Computed values

W [Pm-3n, cubic], interstitial silver diffusion
functional: PBEsol on r²SCAN geometries
remark: the same calculation in r2SCAN missed its lab check
energy of the highest saddle above the substitutional guest: 7.75 eV